First-principles data

Calculations on tetragonal LuGe₂TaO₆ [P4/mmm] with PBE yield a computed smallest direct gap of 0.155 eV.
Calculations on α-quartz GeO₂ [P3₂21] with PBEsol yield an energy relative to the P3121 structure of 0.00 meV/atom.